Calculated properties

When Sr8AuSb5 (I-4, No. 82) is calculated with r2SCAN+rVV10, the EFG tensor eigenvalue V_zz for Au is -3.26 ×10²¹ V/m², the asymmetry parameter η of the Au EFG tensor is 0.00, the magnitude of e²qQ/h at the Au site is 43.1 MHz and the highest ν_NQR(Au) is 21.6 MHz. We ran DFT-r2SCAN on ordered Hg0.25Cd0.75O (Pmn2_1, No. 31) and found that its EFG tensor eigenvalue V_zz for Hg is 9.99 ×10²¹ V/m², its asymmetry parameter η of the Hg EFG tensor is 0.11, its magnitude of e²qQ/h at the Hg site is 93.5 MHz and its highest ν_NQR(Hg) is 46.8 MHz. When La2YPt (Pnma, No. 62) is calculated with DFT-r2SCAN, the EFG tensor eigenvalue V_zz for La is -6.54 ×10²¹ V/m², the asymmetry parameter η of the La EFG tensor is 0.54, the magnitude of e²qQ/h at the La site is 32.6 MHz, the highest ν_NQR(La) is 6.77 MHz, the EFG tensor eigenvalue V_zz for Y is -7.90 ×10²¹ V/m² and the asymmetry parameter η of the Y EFG tensor is 0.06. We ran DFT-r2SCAN on Ca6AuZn5 (Cmmm, No. 65) and found that its EFG tensor eigenvalue V_zz for Au is -3.60 ×10²¹ V/m², its asymmetry parameter η of the Au EFG tensor is 0.24, its magnitude of e²qQ/h at the Au site is 47.6 MHz and its highest ν_NQR(Au) is 24.0 MHz. When Sr2Ni2Ir (Immm, No. 71) is calculated with DFT-r2SCAN, the EFG tensor eigenvalue V_zz for Ir is -9.11 ×10²¹ V/m², the asymmetry parameter η of the Ir EFG tensor is 0.53, the magnitude of e²qQ/h at the Ir site is 180 MHz and the highest ν_NQR(Ir) is 93.9 MHz. We ran DFT-r2SCAN on La8Co3Ir2 (C2/m) and found that its EFG tensor eigenvalue V_zz for Ir is 9.21 ×10²¹ V/m², its asymmetry parameter η of the Ir EFG tensor is 0.79, its magnitude of e²qQ/h at the Ir site is 182 MHz and its highest ν_NQR(Ir) is 99.9 MHz. When NbVPt2 (P4/mmm, No. 123) is calculated with DFT-r2SCAN, the EFG tensor eigenvalue V_zz for Pt is -9.22 ×10²¹ V/m² and the asymmetry parameter η of the Pt EFG tensor is 0.04. We ran DFT-r2SCAN on LaY2Mg3Ir2Pd (Amm2, No. 38) and found that its EFG tensor eigenvalue V_zz for La is 1.02 ×10²¹ V/m², its asymmetry parameter η of the La EFG tensor is 0.70, its magnitude of e²qQ/h at the La site is 5.06 MHz and its highest ν_NQR(La) is 1.03 MHz. We ran DFT-r2SCAN on TiMnIrAl (I-4m2, No. 119) and found that its EFG tensor eigenvalue V_zz for Mn is 0.035 ×10²¹ V/m². When Ba2Pd3AuSb4 (P-4m2, No. 115) is calculated with r2SCAN+rVV10, the EFG tensor eigenvalue V_zz for Au is -2.49 ×10²¹ V/m² and the asymmetry parameter η of the Au EFG tensor is 0.00. When SrCoZnGe2 (I-4m2, No. 119) is calculated with DFT-r2SCAN, the EFG tensor eigenvalue V_zz for Sr is 0.09 ×10²¹ V/m², the asymmetry parameter η of the Sr EFG tensor is 0.09, the magnitude of e²qQ/h at the Sr site is 0.655 MHz, the highest ν_NQR(Sr) is 0.109 MHz, the EFG tensor eigenvalue V_zz for Co is -7.14 ×10²¹ V/m² and the asymmetry parameter η of the Co EFG tensor is 0.60. When Na2HgMnBr6 (R3, No. 146) is calculated with r2SCAN+U+rVV10, the EFG tensor eigenvalue V_zz for Hg is 3.05 ×10²¹ V/m², the asymmetry parameter η of the Hg EFG tensor is 0.02, the magnitude of e²qQ/h at the Hg site is 28.5 MHz and the highest ν_NQR(Hg) is 14.3 MHz.